Simulation summary

Task: estimate the r²SCAN+SOC result for monoclinic F6Sn2Sr [C2/c].
Answer: spin-orbit-induced spin splitting in the valence band 0.00 meV, valence-band linear Rashba/Dresselhaus spin-splitting coefficient 0.00 eV Å, spin-orbit-induced spin splitting in the conduction band 0.00 meV and coefficient α of the linear-in-k spin splitting in the conduction band 0.00 eV Å

Q: What does r²SCAN+SOC give for orthorhombic dibarium diphosphate [Amm2]?
A: The spin-orbit-induced spin splitting in the valence band is 0.00 meV and the spin-orbit-induced spin splitting in the conduction band is 0.00 meV.

Q: What does r²SCAN+SOC give for monoclinic Ca2O6RhTa [P2_1/c]?
A: The spin-orbit-induced spin splitting in the valence band is 0.00 meV, the valence-band linear Rashba/Dresselhaus spin-splitting coefficient is 0.00 eV Å, the spin-orbit-induced spin splitting in the conduction band is 0.00 meV and the coefficient α of the linear-in-k spin splitting in the conduction band is 0.00 eV Å.

Q: What does r²SCAN+SOC give for monoclinic K3O4Pa [P2/c]?
A: The spin-orbit-induced spin splitting in the valence band is 0.00 meV, the valence-band linear Rashba/Dresselhaus spin-splitting coefficient is 0.00 eV Å, the spin-orbit-induced spin splitting in the conduction band is 0.00 meV and the coefficient α of the linear-in-k spin splitting in the conduction band is 0.00 eV Å.